Simulation summary

According to r²SCAN, orthorhombic Ga4PdCa [Cmcm, orthorhombic] has an elastic constant C11 of 123 GPa, an elastic constant C12 of 40.5 GPa, an elastic constant C13 of 63.6 GPa, an elastic constant C22 of 156 GPa, an elastic constant C23 of 43.8 GPa and an elastic constant C33 of 101 GPa.
At the r²SCAN level, B8 beryllium telluride shows an elastic constant C11 of 111 GPa, an elastic constant C12 of 56.4 GPa, an elastic constant C13 of 40.1 GPa, an elastic constant C33 of 128 GPa and an elastic constant C44 of 3.8 GPa.
At the r2SCAN+U level, SrVSiO5 [C2/c] shows an elastic constant C44 of 27.2 GPa, an elastic constant C55 of 98.8 GPa, an elastic constant C66 of 59.5 GPa, an elastic constant C15 of 51.0 GPa, an elastic constant C25 of 5.3 GPa and an elastic constant C35 of -29.1 GPa.
According to r2SCAN+rVV10, triclinic C8H22N8NiO10 [P-1, triclinic] has an elastic constant C44 of 7.7 GPa, an elastic constant C55 of 17.5 GPa, an elastic constant C66 of 18.1 GPa, an elastic constant C14 of -1.4 GPa, an elastic constant C15 of -9.0 GPa and an elastic constant C16 of -12.3 GPa.
According to r2SCAN+rVV10, Sc3AsTe3 [P63/m] has an elastic constant C11 of 67.8 GPa, an elastic constant C12 of 21.7 GPa, an elastic constant C13 of 20.9 GPa, an elastic constant C33 of 97.4 GPa and an elastic constant C44 of 27.7 GPa.
At the r²SCAN level, rhombohedral AgPd2CoSc4 [R-3m, rhombohedral] shows an elastic constant C11 of 164 GPa, an elastic constant C12 of 80.0 GPa, an elastic constant C13 of 74.4 GPa, an elastic constant C33 of 161 GPa, an elastic constant C44 of 42.4 GPa and an elastic constant C14 of -4.0 GPa.
At the r²SCAN level, tetragonal BiGaPd2Ti2 [I-42d, tetragonal] shows an elastic constant C11 of 166 GPa, an elastic constant C12 of 104 GPa, an elastic constant C13 of 101 GPa, an elastic constant C33 of 166 GPa, an elastic constant C44 of 57.1 GPa and an elastic constant C66 of 56.7 GPa.
At the r2SCAN+rVV10 level, beta-cesium lead bromide shows an elastic constant C11 of 27.9 GPa, an elastic constant C12 of 19.1 GPa, an elastic constant C13 of 14.4 GPa, an elastic constant C33 of 54.4 GPa, an elastic constant C44 of 5.5 GPa and an elastic constant C66 of 14.4 GPa.
At the r²SCAN level, cubic In14Co7Zr9 [Fm-3m, cubic] shows an elastic constant C11 of 185 GPa, an elastic constant C12 of 67.7 GPa and an elastic constant C44 of 52.9 GPa.
According to r2SCAN+rVV10, monoclinic C3H5N5 [P21/c, monoclinic] has an elastic constant C46 of 0.3 GPa.
At the r²SCAN level, orthorhombic chromium monogermanide (CrGe) [Amm2, orthorhombic] shows an elastic constant C11 of 215 GPa, an elastic constant C12 of 30.6 GPa, an elastic constant C13 of 34.4 GPa, an elastic constant C22 of 161 GPa, an elastic constant C23 of 24.8 GPa and an elastic constant C33 of 192 GPa.
At the r2SCAN+U level, triclinic SrMo2P3O12 [P-1, triclinic] shows an elastic constant C24 of -10.5 GPa, an elastic constant C25 of 1.0 GPa, an elastic constant C26 of -1.2 GPa, an elastic constant C34 of 1.9 GPa, an elastic constant C35 of -1.0 GPa and an elastic constant C36 of -1.5 GPa.
At the r²SCAN level, TiCuSn [P63mc] shows an elastic constant C11 of 217 GPa, an elastic constant C12 of 98.5 GPa, an elastic constant C13 of 71.2 GPa, an elastic constant C33 of 102 GPa and an elastic constant C44 of 68.3 GPa.
At the r²SCAN level, monoclinic CsCO2N6 [P21/c, monoclinic] shows an elastic constant C46 of 3.7 GPa.
According to r²SCAN, ZrPdIn [P63/mmc] has an elastic constant C11 of 226 GPa, an elastic constant C12 of 105 GPa, an elastic constant C13 of 78.9 GPa, an elastic constant C33 of 176 GPa and an elastic constant C44 of 29.4 GPa.
According to r2SCAN+U, triclinic Co2Mn3FeP6O24 [P1, triclinic] has an elastic constant C45 of 3.9 GPa, an elastic constant C46 of -2.7 GPa and an elastic constant C56 of 19.6 GPa.